Simulation summary

Calculations on Cs<sub>2</sub>CdCl<sub>2</sub>F<sub>2</sub> (I4/mmm) with PBE+D3(BJ) (remark: doubtful: the cell and its end members may not have kept one structure) yield an energy of mixing from Cs2CdCl4 and Cs2CdF4 in the I4/mmm structure of 95.96 meV/atom.